DFT results

interfacial N dangling bond backed by two Ga and one Al, with F added, in Si₃N₄ on the polar faces of Al₀.₂₅Ga₀.₇₅N, 1.1 Å into the Al0.25Ga0.75N from interface 2, the N face, (000-1), of Al0.25Ga0.75N against Si3N4 by HISS (remark: one site in one model; a lower structure may be missing; the passivant doesn't stay bonded at the defect; the defect moves or rebonds away from this site; a nearby site is lower; a lower state of another sort isn't counted; its depth differs with its charge; the same calculation in HSE06 missed its lab check) -> transition level above valence band of Al0.25Ga0.75N (0/-1) 1.56 eV
interstitial H near the interface of SiO₂ on the polar faces of Al₀.₂₅Ga₀.₇₅N, 1.0 Å into the amorphous SiO2 from interface 1, the metal face, (0001), of Al0.25Ga0.75N against SiO2, bonded to 1 O at charge +1, bonded to 1 Ga at charge -1 by r2SCAN (remark: one site in one model; the same calculation in HSE06 missed its lab check) -> transition level above valence band of Al0.25Ga0.75N (+1/-1) 2.17 eV